[r²SCAN with HSE06 band edges] tetragonal HfO₂, C atom occupying an O lattice site: maximum stable charge state, q_max = 6 e, minimum stable charge q_min = -2 e
[r²SCAN with HSE06 band edges] monoclinic Ga₂O₃, Cu interstitial defect (remark: a lower state may be missing; the carriers may be the host's own; a charge may not be stable; a further charge may be stable): maximum stable charge state, q_max = 3 e
[r²SCAN with HSE06 band edges] monoclinic ordered In₀.₁₂₅Al₀.₈₇₅N [Cm], Mn atom occupying an Al lattice site, ordered-alloy cell, site 4b, N coordination number 4, mean interatomic distance to these N atoms 1.90 Å (remark: this method missed its lab check): maximum stable charge state, q_max = 2 e, minimum stable charge q_min = -1 e
[DD-RSH-CAM] 2H-WSe2 [P63/mmc], Pd on W's site: maximum stable charge state, q_max = 1 e